Within LDA, Ni3Tl2SeS in R3m, #160 is found to have a DOS within ~0.2 eV of E_F of 0.662 states/eV per atom.